First-principles data

crystal & symmetry & system & theory & average outward breathing displacement of the defect's nearest neighbours [Å] & maximum displacement of a host atom from its unrelaxed position [Å] \\
\hline
LiCuAl10O16 & P2/m & neutral Al vacancy (site 2 of 5), 28-atom cell & PBEsol & 0.186 & 0.241 \\
trigonal Hf$_{5}$NbC$_{6}$ (hafnium niobium carbide) & P$\bar{3}$m1 & neutral Hf vacancy (site 3 of 3), calculated in a cell of 48 atoms & r2SCAN & 0.084 & 0.097 \\